{"compound": "corundum Al2O3", "system": "diffusion of interstitial Ni, 2+ charge state, unpaired electrons: 2", "method": "HSE06 hybrid DFT", "remark": "By the program's test, r2SCAN's top is a crossing of two electronic states, and not a smooth saddle", "migration barrier (in all three dimensions) [eV]": 3.23}
{"compound": "C14 MgCo2", "space_group": "P63/mmc", "system": "(10-10) surface, ending in Mg2Co over 2 Co", "method": "r2SCAN meta-GGA", "moment within spheres of topmost atoms (Co) [μB]": 1.95}
{"compound": "(1 0 0)-oriented monoclinic SrGeO3 surface", "space_group": "P21/c, No. 14", "system": "O termination above Sr", "method": "r2SCAN meta-GGA", "surface energy [J/m²]": 0.6}
{"compound": "baddeleyite-type HfO2", "system": "N atom occupying an O lattice site, Wyck. 4e, frac. coords [0.43, 0.17, 0.66]", "method": "HSE06 hybrid DFT", "emission width at 300 K (electron capture at charge 0) [eV]": 0.70}
{"compound": "rhombohedral La2MgNiO6", "space_group": "R-3, No. 148", "system": "antisite Mg on the La sublattice", "method": "r2SCAN with HSE06 band edges", "transition level above valence band (+1/-1) [eV]": 0.63, "transition level below conduction band (+1/-1) [eV]": 2.05}
{"compound": "tetragonal YC2", "system": "dilute Ga impurity", "method": "r2SCAN meta-GGA", "remark": "it replaces C; with a chemical potential of 0.0 eV for the replaced atom", "heat of solution from its element [eV]": 2.29}
{"compound": "tetragonal CoCu2Al7", "space_group": "P4/mnc, No. 128", "system": "dilute Zn impurity", "method": "r2SCAN meta-GGA", "remark": "it replaces Al; with a chemical potential of -0.07 eV for the replaced atom", "heat of solution from its element [eV]": 0.10}
{"compound": "orthorhombic Bi2SiO5", "space_group": "Cmc21, No. 36", "system": "P atom occupying a Si lattice site", "method": "HSE06 hybrid DFT", "transition level above valence band (+1/-1) [eV]": 3.88, "transition level below conduction band (+1/-1) [eV]": 0.14}
{"compound": "(0 1 -2)-oriented triclinic Pd(AsF6)2 surface", "space_group": "P-1, No. 2", "system": "a half layer of F termination above a half layer of F, a half layer of PdAs2, a half layer of F, a half layer of F and 2 F", "method": "r2SCAN+rVV10", "surface energy [J/m²]": 0.3}
{"compound": "(0 1 0)-oriented double perovskite La2ZnIrO6 surface", "system": "2 O termination above La, from the bulk band edges", "method": "HSE06 hybrid DFT", "electron affinity [eV]": 4.1}
{"compound": "delafossite CuGaO2", "system": "Ga monovacancy, growth conditions most conducive to defect formation", "method": "r2SCAN with HSE06 band edges", "remark": "further charges may be stable", "formation energy with Fermi level at valence band top (charge -1) [eV]": 5.21, "formation energy with Fermi level at valence band top (charge -2) [eV]": 5.66, "formation energy with Fermi level at valence band top (charge -3) [eV]": 6.46}
{"compound": "Sr3CoIrO6", "space_group": "C2/c", "method": "r2SCAN+U", "formation energy [eV per atom]": -2.3}
{"compound": "Cu3Sb0.875As0.125S4", "space_group": "I-42m, No. 121", "system": "statistically disordered mixed crystal", "method": "HSE06 hybrid DFT", "remark": "The semilocal gap was 0.15 eV narrower at other k-points than at the end members' valleys, so the gap is too wide by about that", "calculated band gap [eV]": 0.5}
{"compound": "(10-12)-oriented hexagonal Sc4SbS3 surface", "space_group": "P63/mmc, No. 194", "system": "Sb termination above a half layer of Sc, ScS, a half layer of Sc, Sc and S", "method": "r2SCAN meta-GGA", "outer atoms move out from slab middle (Sb) [Å]": 0.24}
{"compound": "monoclinic Sn3O4", "space_group": "P21/c, No. 14", "system": "neutral Sn monovacancy, 4e (0.33, 0.0, 0.71), Sn-rich environment", "method": "r2SCAN+rVV10", "unrelaxed formation energy [eV]": 6.14, "change of net moment [μB]": 0.1}
{"compound": "monoclinic Cu2HgSnSeS3", "space_group": "Cm, No. 8", "system": "La atom occupying a Hg lattice site", "method": "HSE06 hybrid DFT", "transition level above valence band (+1/0) [eV]": 0.62, "transition level below conduction band (+1/0) [eV]": 0.00}